Simulation summary

1. TaNi6Cu5 (space group P2/m), (001) surface, 6.1 Å film: SevenNet-l3i5 (machine-learned potential) γ_surf 1.36 J m⁻²
2. SrAu2AgAl2, (11-20) surface slab, about 9 Å thick: r2SCAN WF 4.03 eV
3. Mg5In2Sn2, (001) surface slab, about 12 Å thick (on the ordered crystal's own axes), with Al for the outermost In: PBEsol mean NN distance 2.955 Å, separation of the outermost nuclei along the surface normal 10.19 Å, nearest-neighbour distance from a substitution site to the rest of the slab 2.862 Å
4. CdSiN2(010) (space group No. 33), 16.7 Å film: HSE06 ionization potential 6.20 eV